DFT results

Q: What does DD-PBE0 give for Li3MoO3F3 [R3] (+2% biaxial strain in the (0001) plane)?
A: The computed energy band gap is 7.37 eV.

Task: estimate the PBEsol result for HfNi4Pt [F-43m].
Answer: ΔHf -0.53 eV/atom

Task: estimate the PBEsol result for Mo₂Si₂C [P6₃/mmc].
Answer: density of states N(E) averaged over approximately EF ± 0.2 eV 0.464 states/eV per atom, VRH shear modulus G 72.77 GPa, isotropic Young's modulus in the Voigt–Reuss–Hill (VRH) scheme 194.4 GPa, elastic tensor component C11 243.0 GPa, elastic tensor component C12 133.9 GPa and elastic tensor component C13 160.0 GPa

Measurements on BeO (α, P63mc) find a density of 3.01 g/cm³.
Task: estimate the r2SCAN result for BeO (beryllium oxide) [P6₃/m].
Answer: unit cell dimension a 6.398 Å, c-axis lattice parameter 2.748 Å, volumetric mass density 2.558 g cm⁻³, mean nearest-neighbour distance 1.577 Å, shortest O–X distance (X in the first shell) 1.577 Å and maximum first-shell O–neighbour separation r_max 1.739 Å